{"formula": "rhombohedral lead zirconate titanate 50/50", "sg": "R3m, no. 160", "xc": "DFT-LDA", "energy relative to the Amm2 phase [meV per atom]": -7.91}
{"formula": "tetragonal BaTiO3", "sg": "P4mm", "xc": "WC", "remark": "doubtful: it includes the strain energy of another functional's geometry", "energy relative to the Amm2 phase [meV per atom]": 0.72}
{"formula": "tetragonal SnZrSr₂O₆", "sg": "I4/m, no. 87", "xc": "SevenNet-l3i5+D3(BJ) (machine-learned potential)", "energy relative to the Amm2 phase [meV per atom]": -52.18}
{"formula": "tetragonal NbTaK₂O₆", "sg": "P4/mmm, no. 123", "xc": "DFT-LDA", "remark": "doubtful: it includes the strain energy of another functional's geometry", "energy relative to the Amm2 phase [meV per atom]": -1.71}
{"formula": "tetragonal Zr₂SrBaO₆", "sg": "P4/mmm, no. 123", "xc": "MACE-MPA-0 (machine-learned potential)", "energy relative to the Amm2 phase [meV per atom]": 0.95}
{"formula": "tetragonal strontium titanium trioxide", "sg": "P4mm, no. 99", "xc": "GGA-PBE", "energy relative to the Amm2 phase [meV per atom]": 0.30}
{"formula": "tetragonal TiZrSr₂O₆", "sg": "I4/m, no. 87", "xc": "MACE-MPA-0 (machine-learned potential)", "energy relative to the Amm2 phase [meV per atom]": -18.66}
{"formula": "Pb2HfTiO6", "sg": "P4mm", "xc": "DFT-LDA", "remark": "doubtful: it includes the strain energy of another functional's geometry", "energy relative to the Amm2 phase [meV per atom]": -9.86}
{"formula": "SrZrO3", "sg": "P4mm", "xc": "r2SCAN+rVV10", "remark": "doubtful: it includes the strain energy of another functional's geometry", "energy relative to the Amm2 phase [meV per atom]": -0.09}
{"formula": "cubic SiSn", "sg": "Pm3̄m, no. 221", "xc": "PET-OMat-S (machine-learned potential)", "energy relative to the Amm2 phase [meV per atom]": 143.6}
{"formula": "PbSrZr2O6", "sg": "Cm", "xc": "GGA-PBEsol", "remark": "doubtful: it includes the strain energy of another functional's geometry", "energy relative to the Amm2 phase [meV per atom]": -3.12}
{"formula": "rhombohedral Pb₂SSe", "sg": "R3̄m, no. 166", "xc": "rev-vdW-DF2", "energy relative to the Amm2 phase [meV per atom]": -46.98}
{"formula": "rhombohedral FeCo", "sg": "R3̄m, no. 166", "xc": "MEAM (force field)", "energy relative to the Amm2 phase [meV per atom]": -26.03}
{"formula": "tetragonal TiZrSn₂O₆", "sg": "P4mm, no. 99", "xc": "PW91", "remark": "doubtful: it includes the strain energy of another functional's geometry", "energy relative to the Amm2 phase [meV per atom]": -7.44}